First-principles data

When InGa2S3 (space group C2/m) is calculated with r2SCAN+D3(BJ), the E_f is -0.73 eV/atom.

When Mg2Pt3Si (space group R-3m) is calculated with DFT-HSE06 (remark: doubtful: it includes the strain energy of another functional's geometry), the E_f is -0.97 eV/atom.

When NiCu2Sn4 (space group R-3m) is calculated with MACE-MPA-0 (machine-learned potential), the E_f is -0.06 eV/atom.

When Li3AuI4 (space group Amm2) is calculated with r2SCAN+SOC (remark: doubtful: it includes the strain energy of another functional's geometry), the E_f is -1.11 eV/atom.

We ran DFT-PBEsol on Ba2AgIn7 (space group P-4m2) and found that its E_f is -0.38 eV/atom.

We ran WC on Sc2ZrIn (space group P4/mmm) and found that its E_f is -0.28 eV/atom.

When Pt2NiZn (space group Pmmm) (FM state) is calculated with r2SCAN-L, the E_f is -0.31 eV/atom.

When Na2Li2SrP2 (space group R-3m) is calculated with DFT-r2SCAN, the E_f is -0.83 eV/atom.

We ran DFT-r2SCAN on cubic Laves phase HoAl2 (remark: not the ground state) and found that its E_f is -0.65 eV/atom.

When LuSc3C3 (space group Cc) is calculated with DFT-PBEsol, the E_f is -0.51 eV/atom.

When Ti2IrPtNi2Al2 (space group P-4m2) is calculated with DFT-PBEsol, the E_f is -0.80 eV/atom.

When La4AsS3 (space group R-3m) is calculated with DFT-PBEsol, the E_f is -2.07 eV/atom.

We ran r2SCAN+rVV10 on Pb2Al2O5 (space group Immm) (remark: doubtful: it includes the strain energy of another functional's geometry) and found that its E_f is -1.97 eV/atom.

When InAlGe2O7 (space group C2/m) is calculated with DFT-PBEsol, the E_f is -2.03 eV/atom.

We ran MACE-MPA-0 (machine-learned potential) on TiTa2Si2 (space group P4/mbm) and found that its E_f is -0.63 eV/atom.

When Pb2STe (space group P4/mmm) is calculated with DFT-PBEsol, the E_f is -0.37 eV/atom.